We ran DFT (PBE) on cubic barium silicide and found that its minimum optical phonon frequency ω_min at the Γ point (imaginary modes negative) is 54.22 1/cm.
We ran DFT (PBE) on GST225 [Cm] (biaxially strained by +1% in the (001) plane) (remark: doubtful: the gap is so narrow that the bands may be crossed or inverted) and found that its calculated E_g is 0.10 eV. Experiment gives unstrained Ge2Sb2Te5 (amorphous) an optical gap of 0.7 eV (optical absorption).
When Ni2PtSi4Ta [Pm] is calculated with DFT (PBEsol), the mean Ta-site bond distance (CN = 16) is 3.010 angstrom.
When Na2SO [P31m] (+2% biaxial strain in the (0001) plane, other dimensions held) is calculated with PBE+D3(BJ), the calculated minimum vertical band gap is 1.502 eV.